Calculated properties

Compound & Case & Functional & Remark & Result \\
\hline
a single Mn adatom on W(110) under 3% of biaxial tension & - & r2SCAN+rVV10 & functionals disagree on its spin & distance to the nearest W atom (at its lowest site) 2.60 Å; height above the clean surface's outermost atom (at its lowest site) 1.99 Å; Bader charge (at its lowest site) 0.27 e; magnitude of its Hirshfeld spin moment (at its lowest site) 4.30 μB \\
amorphous In-Ga oxide (In:Ga = 2:1) & O atom (of a hydroxyl; neighbours In at 2.11 Å (which has 5 O), In at 2.25 Å (5 O), In at 2.31 Å (6 O); H at 0.989 Å; 0.99 Å from the defect) at interstitial H (charge +1; as a hydroxyl; nearest metals In at 2.5 Å, In at 2.6 Å, Ga at 2.6 Å, In at 2.6 Å and In at 2.7 Å), 1 eV broadening, energy scale calibrated to ZnO's measured peak & LAK with a full core hole on r2SCAN geometries & not checked against measurements; a learned potential made the glass & peak cross-section of the O K-edge absorption (1st of 3 peaks) 1.08 Mb; peak cross-section of the O K-edge absorption (2nd of 3 peaks) 1.43 Mb; peak cross-section of the O K-edge absorption (3rd of 3 peaks) 0.76 Mb \\
clean Mo(110) surface & band of the antisymmetric C-H stretch of CH2 bonded to C and three Mo (one mode per cell) at the reacting site before the step Et* + H* → C2H6 (earlier: C2H6 dissociates at a bond to H), 1.1 nm² cell & rev-vdW-DF2 & not checked against measurements & infrared intensity (per cell, field normal to the surface) 0.0 km/mol \\
a-InGaZnO$_{4}$ cooled at a rate of 3 × 10¹² K/s & Ga atom (neighbours O at 1.78, 1.83, 1.85 and 1.95 Å; nearest metal Ga at 3.00 Å; 3.45 Å from the defect) at interstitial H (charge +1; as a hydroxyl; nearest metals In at 2.6 Å, In at 2.6 Å, In at 2.6 Å, Zn at 2.7 Å and Zn at 3.0 Å) & r2SCAN & not checked against measurements; a learned potential made the glass; without the cell's charged background, about 0.2 eV higher per unit of positive charge; with the core hole its sign may differ & initial-state Ga 1s binding-energy shift (relative to its element's mean in the defect-free film) 0.17 eV; initial-state Ga 1s binding-energy shift (relative to the same atom without the defect) 0.43 eV \\